Calculated properties

crystal	space group	functional	result
monoclinic MgPd8P2	#12	r²SCAN	colour CIELAB (L*) 78; colour CIELAB (a*) 1; colour CIELAB (b*) 2; colour CIELAB (C*) 2
rhombohedral Ag4Mn3O8	#155	r²SCAN+U	other spins edge below the valence band top 0.29 eV; other spins edge above the conduction band bottom 0.79 eV
C14H15Br2NO	P-1	HSE	computed least direct gap 4.85 eV; computed band gap with spin-orbit coupling 4.77 eV
Pa6NCl15	Im-3m	HSE	sizes of the largest moments within atomic spheres (Pa) 0.79 μB